First-principles data

bare Pt(111), Cl atom (in Cl3Ti; bonded to Ti, and to Pt of the surface; one of 2 alike) of the adsorbed product of the step TiCl4 → TiCl3* + Cl*, coverage 0.94 per nm² by r²SCAN on r²SCAN+rVV10 geometries (remark: the program warned about the relaxation's electronic state; the product may have lower forms) -> ground-state q<sub>Bader</sub>(Cl) -0.49 e, Bader charge of Cl with the core hole (hole charge included) 0.02 e, ΔN<sub>Bader</sub> of the adsorbate (core-hole state minus ground state, overestimates charge transfer) 0.65
hydroxylated (0001) slab of wurtzite ZnO (bridging OH: 5.6 nm⁻²), Cl atom (bonded to 2 Zn of the surface) of reacted TaCl5 (split into Cl4Ta (on O and Zn) and Cl (on Zn)), coverage 0.92 per nm² by r²SCAN on r²SCAN+rVV10 geometries (remark: the slab has an unscreened polarization field; other products may be lower) -> ground-state q<sub>Bader</sub>(Cl) -0.66 e, Bader charge of Cl with the core hole (hole charge included) 0.02 e, ΔN<sub>Bader</sub> of the adsorbate (core-hole state minus ground state, overestimates charge transfer) 0.23